{"formula": "Y5ScN6", "sg": "C2/m", "xc": "HSE06 hybrid DFT", "calculated E_gap [eV]": 1.07}
{"formula": "ZrScN₂", "sg": "R-3m, No. 166", "xc": "HSE06 hybrid DFT", "calculated E_gap [eV]": 0.00}